Formula & Symmetry & Case & Functional & Result \\
\hline
Pb₂CdSeTe₂ & P3m1 & P_{Te} (next to 6 Pb), 1 out of 8 & r²SCAN & a-axis lattice constant 4.390 angstrom; lattice parameter c 10.71 angstrom; ⟨d⟩ from the doped site to its 6 NNs 2.963 angstrom; change in cell volume per atom -2.731 % \\
pyrite-type magnesium peroxide & - & In_{Mg}, 6.25% In doping & r²SCAN & a-axis lattice constant 4.868 angstrom; ⟨d⟩ from the doped site to its 6 NNs 2.170 angstrom; change in cell volume per atom 2.080 % \\
FePd₆Zn₅ & C2/m & - & PBEsol & a-axis lattice constant 13.24 angstrom; cell length b 5.707 angstrom; lattice parameter c 4.408 angstrom \\
ScAgSn₂Se₄ & P2/m & - & r²SCAN & a-axis lattice constant 7.091 angstrom; cell length b 4.075 angstrom; lattice parameter c 7.189 angstrom \\